DFT results

| Compound | Symmetry | Theory | Result |
|---|---|---|---|
| Ti2Co4GaGe | No. 166 | r2SCAN meta-GGA | unscreened Drude plasma energy 2.74 eV; lowest plasmon energy 17.13 eV; solar absorptance αs (opaque) 50 %; daylight transmittance of a 10 nm film 14 %; hyperbolic window width 0.00 eV; average imaginary part of the interband relative permittivity (800–2500 nm) 14 |
| Gd2PtAl6Si4 | R-3m | r2SCAN meta-GGA | unscreened Drude plasma energy 3.80 eV; lowest unscreened intraband plasma energy over electric-field directions 1.85 eV; lowest plasmon energy 15.93 eV; solar absorptance αs (opaque) 49 %; daylight transmittance of a 10 nm film 23 %; hyperbolic window width 0.00 eV |
| LaCuAg2 | No. 15 | r2SCAN meta-GGA | unscreened Drude plasma energy 3.25 eV; lowest unscreened intraband plasma energy over electric-field directions 2.80 eV; lowest plasmon energy 10.03 eV; quasi-static Q_LSPR (−ε1/ε2) at 633 nm 0.08; solar absorptance αs (opaque) 44 %; daylight transmittance of a 10 nm film 31 % |
| La3Cu4Au2 | No. 12 | r2SCAN meta-GGA | unscreened Drude plasma energy 4.75 eV; lowest unscreened intraband plasma energy over electric-field directions 3.94 eV; lowest plasmon energy 11.65 eV; quasi-static Q_LSPR (−ε1/ε2) at 633 nm 1.6; solar absorptance αs (opaque) 33 %; daylight transmittance of a 10 nm film 51 % |
| BiCu2Se3 | No. 12 | r2SCAN+rVV10 | unscreened Drude plasma energy 2.24 eV; lowest unscreened intraband plasma energy over electric-field directions 1.58 eV; lowest plasmon energy 1.33 eV; width of the transparency window above the plasmon 0.00 eV; solar absorptance αs (opaque) 63 %; daylight transmittance of a 10 nm film 35 % |
| LaRuPN | No. 129 | r2SCAN meta-GGA | unscreened Drude plasma energy 3.75 eV; lowest unscreened intraband plasma energy over electric-field directions 3.64 eV; lowest plasmon energy 1.00 eV; width of the transparency window above the plasmon 0.00 eV; solar absorptance αs (opaque) 64 %; daylight transmittance of a 10 nm film 42 % |
| MgNi4Au | No. 216 | r2SCAN meta-GGA | unscreened Drude plasma energy 4.50 eV; quasi-static Q_LSPR (−ε1/ε2) at 633 nm 0.42; solar absorptance αs (opaque) 34 %; daylight transmittance of a 10 nm film 26 %; average imaginary part of the interband relative permittivity (800–2500 nm) 48 |
| YRu2Zn2B | No. 123 | r2SCAN meta-GGA | unscreened Drude plasma energy 3.71 eV; lowest unscreened intraband plasma energy over electric-field directions 3.53 eV; lowest plasmon energy 4.92 eV; width of the transparency window above the plasmon 0.00 eV; solar absorptance αs (opaque) 48 %; daylight transmittance of a 10 nm film 28 % |